{"compound": "aqueous Si(OH)F2-OSiH3 + OH⁻ reaction (Si–O cleavage, SiO2 cluster model)", "system": "4 additional explicit H₂O, etchant at 1 mol L⁻¹, associative reaction path", "method": "r2SCAN-D4/SMD//B3LYP-D4", "remark": "this method missed its lab check", "Gibbs energy of the reactant complex relative to the separated reactants (25 °C) [kJ/mol]": -40.7, "Gibbs energy of the first transition state relative to the separated reactants (Si-O forms and H transfer, 25 °C) [kJ/mol]": 4.2, "Gibbs energy of the first intermediate relative to the separated reactants (adduct, 25 °C) [kJ/mol]": 3.1, "Gibbs energy of the second intermediate relative to the separated reactants (adduct, 25 °C) [kJ/mol]": -55.3, "Gibbs energy of the third transition state relative to the separated reactants (Si-O breaks, 25 °C) [kJ/mol]": -2.2, "Gibbs energy of the product complex relative to the separated reactants (25 °C) [kJ/mol]": -38.1}
{"compound": "water-driven breaking of the B-O bond in [BF3-OSiH3]⁻ in aqueous solution, with the anion as a cluster model of borosilicate glass", "system": "3 additional explicit water molecules, pure water, direct pathway without an adduct", "method": "LC-ωPBE-D3(BJ)/SMD//B3LYP-D4", "remark": "this method missed its lab check", "Gibbs energy of the reactant complex relative to the separated reactants (25 °C) [kJ/mol]": 18.8, "Gibbs energy of the transition state relative to the separated reactants (B-O forms and B-O breaks, 25 °C) [kJ/mol]": 171.0, "Gibbs energy of the product complex relative to the separated reactants (25 °C) [kJ/mol]": 27.4}
{"compound": "Ge–H hydrolysis of GeH3-H (aqueous, NH3-assisted)", "system": "direct mechanism with no adduct intermediate, 3 additional explicit waters, etchant concentration 1 mol/L", "method": "ωB97M-V/C-PCM//B3LYP-D4", "remark": "this method missed its lab check", "Gibbs energy of the reactant complex relative to the separated reactants (25 °C) [kJ/mol]": 36.8, "Gibbs energy of the transition state relative to the separated reactants (Ge-O forms, Ge-H breaks and H transfer, 25 °C) [kJ/mol]": 153.0, "Gibbs energy of the product complex relative to the separated reactants (25 °C) [kJ/mol]": 24.9}
{"compound": "wet-etch step in which aqueous H2O2 breaks the Ga-O bond of the Ga2O3 cluster model GaF2(H2O)-OGa(OH)2(H2O) while keeping its own O-O bond", "system": "3 additional explicit water molecules, 1 M etchant, pathway in which the metal first binds the incoming group", "method": "PBE0-D3(BJ)/SMD//B3LYP-D4", "remark": "this method missed its lab check; includes the metal's uptake of water; the metal may hold too few waters; forms with a further bridge, which can be much lower, were left out", "Gibbs energy of the reactant complex relative to the separated reactants (25 °C) [kJ/mol]": -21.0, "Gibbs energy of the first transition state relative to the separated reactants (Ga-O forms and H transfer, 25 °C) [kJ/mol]": 16.0, "Gibbs energy of the intermediate relative to the separated reactants (with the bond whole and a new group other than water on the metal, 25 °C) [kJ/mol]": -4.7, "Gibbs energy of the second transition state relative to the separated reactants (Ga-O breaks, 25 °C) [kJ/mol]": 24.6, "Gibbs energy of the product complex relative to the separated reactants (25 °C) [kJ/mol]": 2.8}
{"compound": "the aqueous cleavage of the Si-O bond of Si(CH2OH)(OH)2-OSiH3 (a cluster model of a low-k film or a silane's monolayer) by F⁻", "system": "3 further explicit waters, etchant at 1 mol/L, associative path", "method": "r2SCAN-D4/SMD//B3LYP-D4", "remark": "this method missed its lab check", "Gibbs energy of the reactant complex relative to the separated reactants (25 °C) [kJ/mol]": 2.6, "Gibbs energy of the first transition state relative to the separated reactants (Si-F forms, 25 °C) [kJ/mol]": 24.7, "Gibbs energy of the intermediate relative to the separated reactants (adduct, 25 °C) [kJ/mol]": 14.1, "Gibbs energy of the second transition state relative to the separated reactants (Si-O breaks, 25 °C) [kJ/mol]": 43.2, "Gibbs energy of the product complex relative to the separated reactants (25 °C) [kJ/mol]": 13.9}
{"compound": "acid hydrolysis of the Si-C bond of Si(OH)3-C2H5 by H3O⁺ in water (cluster model of an as-deposited or plasma-treated low-k film)", "system": "3 more waters included explicitly, 1 mol dm⁻³ etchant, proceeds dissociatively", "method": "DLPNO-CCSD(T)/CBS//B3LYP-D4 plus ωB97M-V/SMD solvation", "remark": "this method missed its lab check; probably too high, as the hydronium must stay beside the bond", "Gibbs energy of the reactant complex relative to the separated reactants (25 °C) [kJ/mol]": 31.0, "Gibbs energy of the first transition state relative to the separated reactants (Si-C breaks and H transfer, 25 °C) [kJ/mol]": 179.3, "Gibbs energy of the intermediate relative to the separated reactants (with the bond broken and nothing in its place, 25 °C) [kJ/mol]": 134.2, "Gibbs energy of the product complex relative to the separated reactants (25 °C) [kJ/mol]": -58.7}
{"compound": "aqueous oxidation of the Si-P bond of SiH2(OH)-PH2 (a cluster model of phosphorus-doped silicon) by H2O2 with NH3", "system": "+3 explicit H2O, [preassociated etchant] = 1 M, stepwise oxidation", "method": "r2SCAN-D4/SMD//B3LYP-D4", "remark": "this method missed its lab check", "Gibbs energy of the reactant complex relative to the separated reactants (25 °C) [kJ/mol]": 7.3, "Gibbs energy of the first transition state relative to the separated reactants (Si-O forms, 25 °C) [kJ/mol]": 43.6, "Gibbs energy of the intermediate relative to the separated reactants (adduct, 25 °C) [kJ/mol]": 22.4, "Gibbs energy of the second transition state relative to the separated reactants (P-O forms, Si-P breaks, O-O breaks and H transfer, 25 °C) [kJ/mol]": 18.2, "Gibbs energy of the product complex relative to the separated reactants (25 °C) [kJ/mol]": -364.2}
{"compound": "aqueous Zn(OH)(H2O)2-TeH + HCl reaction (Zn–Te cleavage, ZnTe cluster model)", "system": "explicit solvation by 3 extra waters, 1 molar etchant in preassociated form, bond from metal to entering group formed first", "method": "r2SCAN-D4/SMD//B3LYP-D4", "remark": "this method missed its lab check; includes the metal's uptake of water; the metal may hold too few waters", "Gibbs energy of the reactant complex relative to the separated reactants (25 °C) [kJ/mol]": -58.3, "Gibbs energy of the first transition state relative to the separated reactants (Zn-Cl forms, 25 °C) [kJ/mol]": -40.4, "Gibbs energy of the intermediate relative to the separated reactants (with the bond whole and a new group other than water on the metal, 25 °C) [kJ/mol]": -74.6, "Gibbs energy of the product complex relative to the separated reactants (25 °C) [kJ/mol]": -37.3}
{"compound": "aqueous TaO(OH)2-OTaO(OH)2 + OH⁻ reaction (Ta–O cleavage, Ta2O5 cluster model)", "system": "reactants plus 6 explicit H2O, etchant conc. 1 M, hydrolysis route", "method": "ωB97M-V/C-PCM//B3LYP-D4", "remark": "this method missed its lab check; includes the metal's uptake of water; the metal may hold too few waters; forms with a further bridge, which can be much lower, were left out", "Gibbs energy of the reactant complex relative to the separated reactants (25 °C) [kJ/mol]": -216.0, "Gibbs energy of the transition state relative to the separated reactants (Ta-O breaks, 25 °C) [kJ/mol]": -146.4, "Gibbs energy of the product complex relative to the separated reactants (25 °C) [kJ/mol]": -169.9}
{"compound": "reaction of Si(NHSiH3)(OH)2-NHSiH3 (Si3N4 cluster model) with two HF in water to break the Si–N bond", "system": "3 more waters included explicitly, 1 mol dm⁻³ etchant with its components already associated, proceeds associatively", "method": "r2SCAN-D4/SMD//B3LYP-D4", "remark": "this method missed its lab check", "Gibbs energy of the reactant complex relative to the separated reactants (25 °C) [kJ/mol]": 11.8, "Gibbs energy of the first transition state relative to the separated reactants (Si-F forms, 25 °C) [kJ/mol]": 46.2, "Gibbs energy of the first intermediate relative to the separated reactants (adduct, 25 °C) [kJ/mol]": -12.0, "Gibbs energy of the second intermediate relative to the separated reactants (adduct, 25 °C) [kJ/mol]": -9.6, "Gibbs energy of the second transition state relative to the separated reactants (Si-N breaks, 25 °C) [kJ/mol]": -9.4, "Gibbs energy of the product complex relative to the separated reactants (25 °C) [kJ/mol]": -50.6}
{"compound": "the aqueous cleavage of the Si-O bond of Si(CH3)(OH)2-OSi(OH)3 (a cluster model of a low-k organosilicate) by H2PO4⁻", "system": "3 further explicit waters, etchant at 1 mol/L, associative path", "method": "ωB97M-V/C-PCM//B3LYP-D4", "remark": "this method missed its lab check", "Gibbs energy of the reactant complex relative to the separated reactants (25 °C) [kJ/mol]": -22.0, "Gibbs energy of the first transition state relative to the separated reactants (Si-O forms, 25 °C) [kJ/mol]": 40.9, "Gibbs energy of the intermediate relative to the separated reactants (adduct, 25 °C) [kJ/mol]": 38.7, "Gibbs energy of the second transition state relative to the separated reactants (Si-O breaks and H transfer, 25 °C) [kJ/mol]": 68.6, "Gibbs energy of the product complex relative to the separated reactants (25 °C) [kJ/mol]": -7.6}
{"compound": "aqueous cleavage of the Si-O bond of Si(SiH3)3-OH (a cluster model of silicon) by OH⁻", "system": "3 additional explicit H₂O, etchant at 1 mol L⁻¹, associative reaction path", "method": "LC-ωPBE-D3(BJ)/SMD//B3LYP-D4", "remark": "this method missed its lab check", "Gibbs energy of the reactant complex relative to the separated reactants (25 °C) [kJ/mol]": -13.8, "Gibbs energy of the first transition state relative to the separated reactants (Si-O forms and H transfer, 25 °C) [kJ/mol]": 37.8, "Gibbs energy of the intermediate relative to the separated reactants (adduct, 25 °C) [kJ/mol]": 25.4, "Gibbs energy of the second transition state relative to the separated reactants (Si-O breaks, 25 °C) [kJ/mol]": 43.2, "Gibbs energy of the product complex relative to the separated reactants (25 °C) [kJ/mol]": -10.4}
{"compound": "the aqueous cleavage of the Si-O bond of Si(CH2Cl)(CH3)2-OSiH3 (a cluster model of a silylated oxide or low-k film) by HF2⁻", "system": "3 further explicit waters, etchant at 1 mol/L, associative path", "method": "r2SCAN-D4/SMD//B3LYP-D4", "remark": "this method missed its lab check", "Gibbs energy of the reactant complex relative to the separated reactants (25 °C) [kJ/mol]": 28.2, "Gibbs energy of the first transition state relative to the separated reactants (Si-F forms and 2 H transfers, 25 °C) [kJ/mol]": 72.5, "Gibbs energy of the intermediate relative to the separated reactants (adduct, 25 °C) [kJ/mol]": 69.0, "Gibbs energy of the product complex relative to the separated reactants (25 °C) [kJ/mol]": 27.6}
{"compound": "hydrolysis of the Si-Si bond in SiH(SiH3)2-SiH3 (a cluster model of silicon) in aqueous solution", "system": "4 additional explicit water molecules, pure water, direct pathway without an adduct", "method": "ωB97M-V/SMD//B3LYP-D4", "remark": "this method missed its lab check", "Gibbs energy of the reactant complex relative to the separated reactants (25 °C) [kJ/mol]": 25.2, "Gibbs energy of the transition state relative to the separated reactants (Si-O forms, Si-Si breaks and H transfer, 25 °C) [kJ/mol]": 147.0, "Gibbs energy of the product complex relative to the separated reactants (25 °C) [kJ/mol]": -30.8}
{"compound": "acid hydrolysis of the Ge–Si bond in the SiGe cluster model GeH(OH)2-SiH3 by aqueous H3O⁺", "system": "3 more waters included explicitly, 1 mol dm⁻³ etchant, proceeds dissociatively", "method": "LC-ωPBE-D3(BJ)/SMD//B3LYP-D4", "remark": "this method missed its lab check; probably too high, as the hydronium must stay beside the bond", "Gibbs energy of the reactant complex relative to the separated reactants (25 °C) [kJ/mol]": 27.7, "Gibbs energy of the first transition state relative to the separated reactants (Ge-Si breaks and H transfer, 25 °C) [kJ/mol]": 216.7, "Gibbs energy of the intermediate relative to the separated reactants (with the bond broken and nothing in its place, 25 °C) [kJ/mol]": 156.8, "Gibbs energy of the product complex relative to the separated reactants (25 °C) [kJ/mol]": 9.7}
{"compound": "wet-etch step hydrolysing the Si-H bond of SiH2(GeH3)-H (SiGe cluster model) with water and assisting NH3", "system": "3 additional explicit H₂O, etchant at 1 mol L⁻¹, associative reaction path", "method": "ωB97M-V/C-PCM//B3LYP-D4", "remark": "this method missed its lab check", "Gibbs energy of the reactant complex relative to the separated reactants (25 °C) [kJ/mol]": 41.1, "Gibbs energy of the first transition state relative to the separated reactants (Si-O forms and H transfer, 25 °C) [kJ/mol]": 77.3, "Gibbs energy of the intermediate relative to the separated reactants (adduct, 25 °C) [kJ/mol]": 57.8, "Gibbs energy of the second transition state relative to the separated reactants (Si-H breaks and H transfer, 25 °C) [kJ/mol]": 101.1, "Gibbs energy of the product complex relative to the separated reactants (25 °C) [kJ/mol]": -27.5}